Q: What does r²SCAN give for TiCu2Si2 in No. 139?
A: The shortest Si–Si bond length is 2.23 Å, the shortest Cu–Si distance is 2.33 Å and the shortest Ti–Si distance is 2.78 Å.

Q: What does r²SCAN give for BaCa2Ag2In2 in No. 166?
A: The shortest Ag–In distance is 2.83 Å, the shortest Ca–In distance is 3.20 Å and the shortest Ba–Ag distance is 3.76 Å.

Task: estimate the r2SCAN+rVV10 result for CsRbMoSeS2 in No. 12.
Answer: shortest Mo–S distance 2.24 Å, shortest Mo–Se distance 2.37 Å, shortest Rb–S distance 3.31 Å and shortest Cs–S distance 3.56 Å

Q: What does r²SCAN give for La4NiRh3 in No. 25?
A: The shortest Ni–Rh distance is 2.70 Å, the shortest La–Rh distance is 2.91 Å and the shortest La–Ni distance is 2.96 Å.

Q: What does r2SCAN+rVV10 give for Cu2GeTe3 in No. 9?
A: The shortest Cu–Te distance is 2.53 Å and the shortest Ge–Te distance is 2.61 Å.

Task: estimate the r2SCAN+U+rVV10 result for RbBiNiCl6 in No. 149.
Answer: shortest Ni–Cl distance 2.43 Å, shortest Bi–Cl distance 2.71 Å and shortest Rb–Cl distance 3.23 Å

Q: What does r2SCAN+U give for RbMn4(PO4)3 in Pnnm?
A: The shortest P–O distance is 1.52 Å, the shortest Mn–O distance is 2.03 Å and the shortest Rb–O distance is 2.87 Å.

Task: estimate the r2SCAN+rVV10 result for Tl2AgRuCl6 in C2/m.
Answer: shortest Ru–Cl distance 2.36 Å, shortest Ag–Cl distance 2.62 Å and shortest Tl–Cl distance 3.17 Å

Q: What does r2SCAN+rVV10 give for K2LiScBr6 in No. 225?
A: The shortest Sc–Br distance is 2.62 Å, the shortest Li–Br distance is 2.65 Å and the shortest K–Br distance is 3.73 Å.

Q: What does r2SCAN+rVV10 give for KBa2P5 in No. 36?
A: The shortest P–P bond length is 2.21 Å, the shortest Ba–P distance is 3.22 Å and the shortest K–P distance is 3.37 Å.

Q: What does r2SCAN+rVV10 give for Y6Sn2SbSe3 in No. 12?
A: The shortest Y–Se distance is 2.97 Å, the shortest Y–Sn distance is 2.99 Å and the shortest Y–Sb distance is 3.03 Å.

Task: estimate the r2SCAN+U result for Ba4Mn2O7 in Cmce.
Answer: shortest Mn–O distance 1.89 Å and shortest Ba–O distance 2.71 Å